First-principles data

We ran r2SCAN on AlMoNbTi (space group P4mm) and found that its CIELAB lightness L* is 82, its a* coordinate in CIELAB color space is -3, its color parameter b* is 3 and its C* value in CIELAB color space is 4.

We ran r2SCAN on ZnRuFeW (space group F-43m) and found that its CIELAB lightness L* is 79, its a* coordinate in CIELAB color space is 1, its color parameter b* is -4 and its C* value in CIELAB color space is 4.